Calculated properties

1. Ge(111), with one H on each top Ge atom, etch step (*Ge)3GeBr + HF(g) → (*Ge)2GeBrF + *GeH (HF breaking the Ge-Ge back bond), 1.25 nm² cell: transition-state theory on RPBE//r2SCAN+rVV10 (remark: r2SCAN+rVV10 missed its lab check on barriers) log10 of the rate of crossing the barrier in s⁻¹ (from the gas at 1 Torr, per free site, 25 °C) -34.5, log10 of the rate of crossing the barrier in s⁻¹ (from the gas at 1 Torr, per free site, 250 °C) -18.4, log10 of the rate of crossing the barrier in s⁻¹ (from the gas at 1 Torr, per free site, 600 °C) -9.7
2. α-cristobalite SiO<sub>2</sub>(101) with a single-silanol density of 4.9 nm⁻², reaction Sn-O-H* + ZnEt2 → Sn-O-ZnEt* + C2H6 (next cycle's ligand exchange; following O-H* + SnCl4 → O-SnCl3* + HCl and then O-SnCl3* + H2O → O-SnCl2(OH)* + HCl and then O-SnCl2(OH)* + H2O → O-SnCl(OH)2* + HCl and then O-SnCl(OH)2* + H2O → O-Sn(OH)3* + HCl; the grafted Sn is bonded to one O and one OH of the surface), A<sub>cell</sub> = 1.63 nm²: transition-state theory on r2SCAN+rVV10 (remark: this method missed its lab check on barriers; the starting surface has a lower form) log10 of the rate of crossing the barrier in s⁻¹ (from the gas at 1 Torr, per free site, 100 °C) 3.8, log10 of the rate of crossing the barrier in s⁻¹ (from the gas at 1 Torr, per free site, 200 °C) 3.2, log10 of the rate of crossing the barrier in s⁻¹ (from the gas at 1 Torr, per free site, 300 °C) 2.8, log10 of the rate of crossing the barrier in s⁻¹ (from the gas at 1 Torr, per free site, 400 °C) 2.6, log10 of the rate constant of crossing the barrier in s⁻¹ (from the adsorbed state, 100 °C) 5.2, log10 of the rate constant of crossing the barrier in s⁻¹ (from the adsorbed state, 200 °C) 6.8
3. 2×1-reconstructed Si(100) with each dimer atom terminated by one H, reaction Si-H* + VCl4 → Si-VCl3* + HCl (ligand exchange on a hydrogen-ended surface), in-plane supercell area 1.18 nm²: transition-state theory on r2SCAN+rVV10 (remark: not checked against measurements) log10 of the rate of crossing the barrier in s⁻¹ (from the gas at 1 Torr, per free site, 100 °C) -10.4, log10 of the rate of crossing the barrier in s⁻¹ (from the gas at 1 Torr, per free site, 200 °C) -8.0, log10 of the rate of crossing the barrier in s⁻¹ (from the gas at 1 Torr, per free site, 300 °C) -6.4, log10 of the rate of crossing the barrier in s⁻¹ (from the gas at 1 Torr, per free site, 400 °C) -5.2, log10 of the rate constant of crossing the barrier in s⁻¹ (from the adsorbed state, 100 °C) -3.6, log10 of the rate constant of crossing the barrier in s⁻¹ (from the adsorbed state, 200 °C) -0.3